Simulation summary

TaRh in P4/nmm was studied in PET-OMat-S (machine-learned potential) (remark: without LO-TO splitting), where its highest zone-center phonon equals 197 cm⁻¹.
Ba2IrZnN in P4/mmm (-1% uniaxial strain along [110]) was studied in N12 (remark: without LO-TO splitting), where its highest zone-center phonon equals 854 cm⁻¹.
Within r2SCAN, Ru3W in Pm-3m (remark: without LO-TO splitting) is found to have a highest zone-center phonon of 191 cm⁻¹.
VMnGa in I4mm was studied in r2SCAN (remark: without LO-TO splitting), where its highest zone-center phonon equals 357 cm⁻¹.